Task: estimate the PW91 result for lonsdaleite Ge (10-11) (d_slab = 10.7 Å, hydrogen termination).
Answer: VBM depth below vacuum 4.49 eV

Q: What does HSE06@PBE give for a two-dimensional crystal of ordered W0.5Mo0.5S2 [Cm, no. 8] (2 ML) (remark: doubtful)?
A: The VBM depth below vacuum is 5.56 eV.

Task: estimate the DFT (LDA) result for a two-dimensional crystal of As4S2OSe3 (remark: doubtful).
Answer: VBM depth below vacuum 5.44 eV

In the lab, SiO2 (amorphous) shows an ionisation energy of 9.4 eV.
Task: estimate the DFT (LDA) result for the (010) surface of SiO2 [Cc] (12.8 Å film).
Answer: VBM depth below vacuum 6.62 eV

Q: What does optB88-vdW give for a two-dimensional crystal of 2H-WTe2 [P6_3/mmc, no. 194] (3 ML)?
A: The VBM depth below vacuum is 4.71 eV.

Task: estimate the HSEsol result for Al3PAs2 (11-20) [P3m1, no. 156] (8.0 Å thick).
Answer: VBM depth below vacuum 6.00 eV

Q: What does DFT-PBEsol give for a neutral As-on-B antisite in a sheet of BAs (32-atom cell) (remark: doubtful)?
A: The VBM depth below vacuum is 5.28 eV.

Q: What does DFT (LDA) give for MgCdZnO3 (11-20) [P3m1, no. 156] (9.4 Å thick)?
A: The VBM depth below vacuum is 5.46 eV.